MnGaGe [P4/nmm] (-1.6% uniaxial strain along [100]) was studied in BEEF-vdW, where its electronic density of states near the Fermi level (within about 0.2 eV) equals 0.491 states/eV per atom, its spin polarization near the Fermi level equals 22.33 % and its maximum site-projected spin moment equals 2.299 Bohr magnetons. In the lab, unstrained MnGaGe (Cu2Sb type, P4/nmm) shows an ordered moment of 1.66 μB (for Mn, M(I) site). Within r²SCAN, SrMgZnAl₂ [I4̄m2] (using the SrMgZnGa₂ cell parameters) is found to have an electronic density of states near the Fermi level (within about 0.2 eV) of 0.393 states/eV per atom, an isotropically averaged Drude plasma energy of 5.484 eV, an intraband plasma frequency ωp (E ∥ ab) of 5.072 eV, a Drude ħω_p (c-axis component) of 6.226 eV, a directionally averaged resistivity–mean free path product of 13.87 10⁻¹⁶ Ω m² and a ρ0λ within the basal plane of 15.67 10⁻¹⁶ Ω m².